DFT results

Compound; System; Functional; Remark; Result
amorphous SiO2 surface with an OH density of 4.1 nm⁻²; "reaction O-H* + Mo(NMe2)4 → O-Mo(NMe2)3* + HNMe2 (Mo(NMe2)4 = tetrakis(dimethylamido)molybdenum) at a full inhibitor layer of bis(dimethylamino)dimethylsilane (bound by SiMe2(NMe2)2 + H* → SiC4H12N* + C2H7N; 2.1 per nm²), less one molecule per cell,, A = 1.45 nm², P = 10 Pa"; transition-state theory on r²SCAN+rVV10; "not checked against measurements; one patch of a glass that a learned potential made; the reference layer relaxed to a lower form; the slab has a lower form; with estimated vibrations"; "Arrhenius activation energy of the reaction from the adsorbed state (250 °C) 0.35 eV; log10 of the prefactor of the reaction from the adsorbed state in s⁻¹ (250 °C) 11.1; log10 of the rate constant of the reaction from the adsorbed state in s⁻¹ (250 °C) 7.7; log10 of the reverse rate constant in s⁻¹ (250 °C) 7.9; log10 of the reaction probability per collision (250 °C) -5.4"
bare amorphous HfO2; "reaction [C6H5N]H* + HfCl4 → [C6H5N]HfCl3* + HCl at a full inhibitor layer of aniline (bound by aniline → C6H6N* + H*; 1.7 per nm²), less one molecule per cell,, 1.19 nm² cell, gas at 10 Pa"; transition-state theory on rev-vdW-DF2//r²SCAN+rVV10; "not checked against measurements; from a constrained structure, not a true saddle; one patch of a glass that a learned potential made; the reference layer relaxed to a lower form; the true top may be higher; with estimated vibrations"; "Arrhenius activation energy of the reaction from the adsorbed state (250 °C) 1.75 eV; log10 of the rate constant of the reaction from the adsorbed state in s⁻¹ (250 °C) -3.7; log10 of the reaction probability per collision (250 °C) 0.0"